DFT results

amorphous InGaZnO4 (a-InGaZnO4), Zn atom (bonded to 4 O; 3.75 Å from the defect) at an O vacancy holding one H (charge +1; as H on metal; the missing O was bonded to 1 In, 1 Ga and 1 Zn; nearest metals In at 1.9 Å, Ga at 2.3 Å, Zn at 2.4 Å, In at 2.8 Å and In at 3.4 Å); r2SCAN (remark: not checked against measurements; a learned potential made the glass; without the cell's charged background, about 0.2 eV higher per unit of positive charge; with the core hole its sign may differ); initial-state Zn 1s core-level binding energy shift relative to the Zn average in the defect-free film: -0.48 eV; Zn 1s binding energy shift without final-state effects, relative to the same atom in the absence of the defect: 0.03 eV